Simulation summary

When Y3Ni [Cmcm] (ISPIN = 1) is calculated with r2SCAN, the cell volume per atom is 27.0 Å3/atom. When AgCuAl2Te4 [I-4] is calculated with HSE06+D3, the cell volume per atom is 27.7 Å3/atom. We ran r²SCAN+rVV10 on ScZrTe4 [P2/m] and found that its cell volume per atom is 30.6 Å3/atom. When LuPdAu2 [P4/mmm] is calculated with PBEsol, the cell volume per atom is 17.8 Å3/atom.